crystal	system	functional	remark	¹H Fermi contact hyperfine coupling [MHz]	principal ¹H hyperfine coupling constant of least magnitude [MHz]	middle eigenvalue of the ¹H hyperfine matrix (ordered by magnitude) [MHz]	principal hyperfine parameter A$_{ii}$ of ¹H (largest in magnitude) [MHz]
InGaZnO$_{4}$ in the amorphous state	H atom (neighbours Ga at 1.66 Å (which has 3 O), Zn at 1.96 Å (2 O), Zn at 2.04 Å (4 O); nearest O at 2.66 and 2.67 Å) at an O vacancy holding one H (charge 0; as H on metal; the missing O was bonded to 1 Ga and 2 Zn; nearest metals Zn at 1.9 Å, Ga at 1.9 Å, Zn at 2.2 Å, Ga at 2.8 Å and Zn at 2.9 Å)	LAK on r2SCAN geometries	not checked against measurements; a learned potential made the glass; the structure isn't a minimum in HSE06; this form is never the stable one in HSE06	49.1	43.0	43.8	60.6